Computed values

| crystal | system | method | remark | result |
|---|---|---|---|---|
| Ru(0001), with a quarter layer of O in hcp hollows (2×2) | Cl atom (in BCl2; bonded to B) of reacted BCl3 (split into BCl2 (on O and Ru) and Cl (on Ru)), coverage 0.99 per nm² | PBEsol ΔSCF on r2SCAN+rVV10 geometries | its lab check passed, but had no case like this; other products may be lower | core-level Cl 2p3/2 binding energy (from the Fermi level, calibrated to one measured line) 199.58 eV |
| bare α-Al2O3(0001) | Cl atom (bonded to B, and to Al of the surface; one of 2 alike) of intact adsorbed BCl3, coverage 0.73 per nm² | r2SCAN ΔSCF on r2SCAN+rVV10 geometries | its lab check passed, but had no case like this; at best metastable, as a reacted form is lower; a bond of the surface opens | core-level Cl 2p3/2 binding energy (from the vacuum level of the adsorbate-free surface, calibrated to one measured line) 205.60 eV |
| monoclinic HfO2(001) hydroxylated to 7.6 bridged OH groups/nm² | Cl atom (bonded to Hf of the surface; accepting an H bond from O) of reacted SiMe3Cl (split into C3H9Si (on O) and Cl (on Hf)), coverage 0.95 per nm² | PBEsol ΔSCF on r2SCAN+rVV10 geometries | its lab check passed, but had no case like this; other products may be lower | core-level Cl 2p3/2 binding energy (from the vacuum level of the adsorbate-free surface, calibrated to one measured line) 202.90 eV |
| α-cristobalite SiO2(101) slab with single (Q3) silanols at a coverage of 4.9 nm⁻² | Cl atom (in Cl3HOTa; bonded to Ta; Cl-Ta 2.38 Å; one of 2 alike) of the adsorbed product of the step O-TaCl4* + H2O → O-TaCl3(OH)* + HCl (earlier: TaCl5 binds at O-H and loses Cl as HCl), coverage 0.61 per nm² | PBEsol ΔSCF on r2SCAN+rVV10 geometries | its lab check passed, but had no case like this; the product may have lower forms | core-level Cl 2p3/2 binding energy (from the vacuum level of the adsorbate-free surface, calibrated to one measured line) 204.76 eV |
| Si(100)-(2×1) with the dangling bond of every dimer atom saturated by one F | Cl atom (bonded to Si of the surface) of reacted ZrCl4 (split into Cl3FZr (with F from the slab, on F) and Cl (on Si)), coverage 0.85 per nm² | PBEsol ΔSCF on r2SCAN+rVV10 geometries | its lab check passed, but had no case like this; other products may be lower | core-level Cl 2p3/2 binding energy (from the vacuum level of the adsorbate-free surface, calibrated to one measured line) 205.02 eV |